DFT results

Compound & System & Theory & Angle O-W-O [degrees] \\
\hline
gaseous WO2(NMe2)2⁺ & doublet, cation of: bis(dimethylamido)dioxotungsten & ωB97X-D3(BJ) & 115 \\